Calculated properties

[GGA-PBEsol] lithium silicide Li2Si (R-3m, No. 166), Li-site Cd (Cd_Li) (11-fold site), substituted fraction x = 1/16: density of electronic states g(E) within roughly 0.4 eV on either side of the Fermi level = 0.197 states/eV per atom
[PET-OMat-S+D3(BJ) (machine-learned potential)] Ga2AlAs2Sb (I-4m2, No. 119): elastic stiffness constant C44 = 45.74 GPa
[GGA-PBEsol] rock-salt LaTe, Te-site Cl (Cl_Te), substituted fraction x = 1/16: substitution energy = 0.20 eV
[GGA-PBE] HfV2TiO8 (Pmmm): highest spin magnetic moment among all atomic sites = 0.831 μ_B
[GGA-PBE] scheelite-type PbWO4 (I41/a), (001) surface, 6.1 Å film: average distance from each atom to its closest neighbor = 1.926 Å, film thickness measured between the outermost atomic centers = 4.787 Å, minimum interatomic distance = 1.766 Å
[HSE] GaAl2Sb2As (P3m1), neutral Ga interstitial, 24-atom cell (remark: doubtful): cell spin magnetic moment = 0.000 μ_B, highest spin magnetic moment among all atomic sites = 0.000 μ_B
[GGA-PBE] BaTi2As2O (P4/mmm, No. 123), neutral O-site vacancy (V_O), vs. pure elements, 24 atoms/cell (remark: doubtful: it includes the strain energy of another functional's geometry): E_form = 5.43 eV
[PET-MAD-S 1.6+D3(BJ) (machine-learned potential)] tetradymite-type Bi2Se2Te, sheet, number of layers: 1: cleaving energy = 0.34 J/m2
[PET-OMat-S+D3(BJ) (machine-learned potential)] 3R-MoS2 (R3m), sheet, 1 layer: cleaving energy = 0.48 J/m2
[GGA-PBE] CdZn2SSe2 (Cm, No. 8) (remark: without LO-TO splitting): highest phonon wavenumber at q = 0 (without LO–TO splitting) = 284 cm-1
[r²SCAN] TiTaSi4 (Amm2), neutral Ti vacancy, 30-atom cell, from the pure elements: E_form = 2.03 eV
[r²SCAN] Sn3H, sheet: conduction band minimum below the vacuum level = 4.44 eV
[GGA-PBE] tungsten oxide WO2, sheet: calculated maximum gap around the Fermi energy = 1.389 eV, calculated occupied-unoccupied gap = 1.389 eV
[PBE+D3] Sn9Se16Cl2 (R3m, No. 160), two widely spaced dopants (remark: doubtful: it includes the strain energy of another functional's geometry): pair interaction energy (negative = attractive) = 0.026 eV
[SevenNet-l3i5 (machine-learned potential)] Th4As3PTe4 (I-42m, No. 121): ΔE_f = -1.18 eV atom⁻¹
[DFT-LDA] (010) GaB2N2As surface (Cm, No. 8), film thickness 4.5 Å: average distance from each atom to its closest neighbor = 1.651 Å, film thickness measured between the outermost atomic centers = 3.826 Å, minimum interatomic distance = 1.424 Å
[GGA-PBE] intermetallic Ag3Au, (111) film, thickness t ≈ 7 Å: density of electronic states g(E) within roughly 0.2 eV on either side of the Fermi level = 0.502 states/eV per atom
[r²SCAN] scandium indium nitride Sc3In2N5 (C2/m, No. 12), (100) surface, film thickness 4.6 Å: surface energy γ = 2.57 J/m2
[HSE] Si (C2/m, No. 12), neutral monovacancy (V_Si) (site 2 of 4), calculated in a cell of 48 atoms (remark: doubtful): cell spin magnetic moment = 2 μ_B
[GGA-PBEsol] CdZn4Se3Te2 (R3m, No. 160): unit-cell edge length a = 4.156 Å, unit cell dimension c = 51.45 Å, crystal density = 5.605 g/cc, average distance from each atom to its closest neighbor = 2.509 Å, minimum interatomic distance = 2.433 Å
[MACE-MPA-0 (machine-learned potential)] hafnium titanium sulfide Hf2TiS6 (C2/m, No. 12) (remark: doubtful: it includes the strain energy of another functional's geometry): ΔE_f = -1.45 eV atom⁻¹
[GGA-PBE] strontium copper phosphide SrCuP (P63/mmc, No. 194), neutral Cu-site vacancy (V_Cu), vs. pure elements, 24 atoms/cell (remark: doubtful: it includes the strain energy of another functional's geometry): E_form = 0.61 eV
[GGA-PBEsol] (10-10) wurtzite HgTe surface (P63mc, No. 186), film thickness 8.0 Å: average distance from each atom to its closest neighbor = 2.752 Å, film thickness measured between the outermost atomic centers = 5.776 Å, minimum interatomic distance = 2.712 Å
[r²SCAN+D4] strontium copper antimonide SrCu2Sb2 (P4/nmm, No. 129), (100) surface, film thickness 6.8 Å: vacuum work function = 4.16 eV